PET-OMAD-S (machine-learned potential) predicts that BaGaMgSn₂ in I4̄m2 (remark: without LO-TO splitting) has a highest optical phonon frequency at Γ of 219 cm⁻¹.
HSE06 hybrid DFT predicts that LaMnO₆Sb in P312 has a calculated widest DOS gap near the Fermi level E_F of 4.095 eV, a calculated occupied-unoccupied gap of 4.095 eV and a maximum local spin moment of 2.761 μ_B.
r2SCAN meta-GGA predicts that an O atom occupying a N lattice site in InN₂Zr₃ in P6₃/mmc (1 out of 12) has a DOS near E_F (about ±0.4 eV) of 0.427 states/eV per atom.
DFT (PBEsol) predicts that a (311) slab of beta-W (5.9 Å slab) has a DOS near E_F (about ±0.2 eV) of 0.935 states/eV per atom.
DFT (PBEsol) predicts that AsO₃Sr in C2/m has a cell volume per atom of 12 A^3/atom.
PET-OMat-S (machine-learned potential) gives BaPb4TeS4 in Imm2 a cell volume per atom of 30 A^3/atom.
PET-OMat-S (machine-learned potential) predicts that a (110) slab of AlCo₃Ga₂ in P4/mmm (4.0 Å slab) has a surface formation energy of 1.6 J/m2.
r2SCAN meta-GGA predicts that neutral Ir on the Ga site (next to 4 Ga, 2 Hf and 8 Ir) in Ga₅HfIr₆ in Immm (cell size N_atoms = 24) has a DOS near E_F (about ±0.4 eV) of 0.349 states/eV per atom.